DFT results

Q: What does r2SCAN give for N4 Pa3 Se1 in #123?
A: The total solar absorptance of an opaque surface is 69 %, the VLT (10 nm film) is 57 %, the spectral extent of optical hyperbolicity is 0.00 eV and the interband ε2 averaged over 800–2500 nm is 2.5.

Task: estimate the r²SCAN+rVV10 result for Au1 Ba1 Te2 in #122.
Answer: total solar absorptance of an opaque surface 68 %, VLT (10 nm film) 52 %, spectral extent of optical hyperbolicity 0.00 eV and interband ε2 averaged over 800–2500 nm 5.3

Q: What does r²SCAN+rVV10 give for Cs2 Lu2 S1 Sb2 in #139?
A: The total solar absorptance of an opaque surface is 71 %, the VLT (10 nm film) is 52 %, the spectral extent of optical hyperbolicity is 0.00 eV and the interband ε2 averaged over 800–2500 nm is 2.6.

Q: What does r²SCAN+U+rVV10 give for Sr2MnO3Br in P4/nmm?
A: The total solar absorptance of an opaque surface is 88 %, the VLT (10 nm film) is 88 %, the spectral extent of optical hyperbolicity is 0.00 eV and the interband ε2 averaged over 800–2500 nm is 2.0.